* famatinite-type Cu3SbSe4(001) surface, half a layer of Cu termination above 2 Se: DFT (r2SCAN) average surface stress (fxx + fyy)/2 (positive in tension) 0.2 N/m
* monoclinic MgCd2Te3(010) surface (space group No. 9), MgCdTe2 termination above Cd2Te2: r²SCAN+rVV10 average surface stress (fxx + fyy)/2 (positive in tension) 0.3 N/m
* tetragonal SFMO(101) surface (space group No. 87), half a layer of Fe termination above O: DFT (r2SCAN) average surface stress (fxx + fyy)/2 (positive in tension) -1.6 N/m
* orthorhombic EuAuIn4(112) surface (space group No. 63), In termination above Au: DFT (r2SCAN) average surface stress (fxx + fyy)/2 (positive in tension) 1.1 N/m
* orthorhombic Co2(TeO3)F2(011) surface (space group No. 62), O termination above Te: r²SCAN+U average surface stress (fxx + fyy)/2 (positive in tension) 1.0 N/m
* Hf (space group Im-3m), (100) surface, ending in Hf over Hf: DFT (r2SCAN) average surface stress (fxx + fyy)/2 (positive in tension) 2.9 N/m
* A-type dysprosium oxide(0001) surface, O termination above Dy: DFT (r2SCAN) (remark: 4f levels left out) average surface stress (fxx + fyy)/2 (positive in tension) 4.5 N/m
* trigonal BaMg2Sb2(10-11) surface (space group No. 164), Mg termination above Sb: r²SCAN+rVV10 average surface stress (fxx + fyy)/2 (positive in tension) 0.2 N/m